Calculated properties

DFT (PBE) predicts that ordered Zr0.2Ti0.8N (I4/m) has a D(E) averaged from about 0.2 eV below to about 0.2 eV above EF of 0.434 states/eV per atom.